Simulation summary

According to HSE, a (110)-oriented surface of NbTi8 (space group I4/mmm) (18.4 Å film) has a D(E) averaged from about 0.2 eV below to about 0.2 eV above E_F of 1.261 states/eV per atom.